According to rev-vdW-DF2, an ordered monolayer of the amine C8H19N (R-NH2 → RNH2*, R = octyl) on bare α-Al2O3(1-102) (remark: this kind of calculation missed its lab check) has a packing density with the lowest energy per molecule (out of 2.74 and 4.11) of 4.11 molecules/nm².
At the BEEF-vdW on rev-vdW-DF2 geometries level, an ordered monolayer of the alcohol C18H38O (R-OH → RO* + H*, R = octadecyl, H* on a surface anion) on bare tetragonal SrTiO3(001), TiO2-ended (remark: this kind of calculation missed its lab check; at one density or more, protons moved, so the layer isn't quite the equation's product) shows a packing density with the lowest energy per molecule (out of 3.3 and 4.95) of 3.30 molecules/nm².
At the rev-vdW-DF2 level, an ordered monolayer of the carboxylic acid C19H38O2 (R-COOH → RCOO* + ½ H2, R = octadecyl) on bare Ta(110) substrate (remark: this kind of calculation missed its lab check; at one density or more, a carboxylate has bent over, and binds through its carbon too) shows a packing density with the lowest energy per molecule (out of 3.72, 4.35 and 5.21) of 3.72 molecules/nm².
At the rev-vdW-DF2 level, an ordered monolayer of the alcohol C4H10O (R-OH → RO* + H*, R = butyl, H* on a surface anion) on bare GaN(10-10) (remark: this kind of calculation missed its lab check) shows a packing density with the lowest energy per molecule (out of 2.43, 3.04 and 4.06) of 3.04 molecules/nm².